Calculated properties

Crystal; System; Functional; Remark; ¹⁷O quadrupolar coupling constant C_Q [MHz]
low-density amorphous structure of InGaZnO4 at 5.53 grams per cubic centimetre; "O atom (bonded to 1 In, 1 Ga and 1 Zn; 2.54 Å from the defect) at an O vacancy (charge +2; the missing O was bonded to 2 In and 1 Ga; nearest metals In at 2.2 Å, Ga at 2.3 Å, In at 2.4 Å, In at 3.3 Å and Ga at 3.6 Å)"; HSE06 on r2SCAN geometries; "such values missed their lab check; a learned potential made the glass"; 4.25